Calculated properties

According to r²SCAN, tetragonal Nd2O2I (I4/mmm) (remark: 4f levels left out) has a calculated min. direct gap of 0.39 eV.
At the r²SCAN level, monoclinic Cu3ZrF13 (Cm) shows a calculated min. direct gap of 1.16 eV.